We ran LAK with a full core hole on r²SCAN geometries on an O atom (neighbours Zn at 1.92 Å (which has 4 O), In at 2.09 Å (4 O), In at 2.45 Å (6 O), In at 2.48 Å (5 O); 2.73 Å from the defect) at an O vacancy (charge +2; the missing O was bonded to 2 In and 1 Zn; nearest metals In at 2.2 Å, Zn at 2.3 Å, In at 2.4 Å, Ga at 3.2 Å and In at 3.5 Å) in amorphous InGaZnO4 with a low mass density of 4.75 g cm⁻³ (remark: such values missed their lab check; a learned potential made the glass; includes a lasting rearrangement of the glass) and found that its E_onset(with defect) − E_onset(without defect) for the same atom's O K-edge absorption is -1.25 eV and its change in oxygen K-edge X-ray absorption centroid energy from that of the same atom without the defect is 0.03 eV.

When an O atom (neighbours Ga at 1.89 Å (which has 4 O), In at 2.05 Å (4 O), In at 2.10 Å (5 O); 2.53 Å from the defect) at an O vacancy (charge +2; the missing O was bonded to 3 In and 1 Ga; nearest metals In at 2.2 Å, Ga at 2.3 Å, In at 2.5 Å, In at 2.6 Å and Ga at 3.8 Å) in amorphous indium gallium oxide with an atomic In:Ga ratio of 1:1 is calculated with LAK with a full core hole on r²SCAN geometries (remark: such values missed their lab check; a learned potential made the glass), the E_onset(with defect) − E_onset(without defect) for the same atom's O K-edge absorption is -0.06 eV and the change in oxygen K-edge X-ray absorption centroid energy from that of the same atom without the defect is -0.33 eV.

We ran r²SCAN with half a core hole on an O atom (of a hydroxyl; neighbours Zn at 2.02 Å (which has 4 O), In at 2.23 Å (6 O), In at 2.50 Å (6 O); H at 0.993 Å; 0.99 Å from the defect) at interstitial H (charge +1; as a hydroxyl; nearest metals Zn at 2.1 Å, Zn at 2.4 Å, In at 2.6 Å, In at 2.7 Å and Zn at 2.7 Å) in amorphous In-Zn oxide (In:Zn = 1:3) (remark: such values missed their lab check; a learned potential made the glass; includes a lasting rearrangement of the glass) and found that its E_onset(with defect) − E_onset(without defect) for the same atom's O K-edge absorption is 1.06 eV and its change in oxygen K-edge X-ray absorption centroid energy from that of the same atom without the defect is 0.96 eV.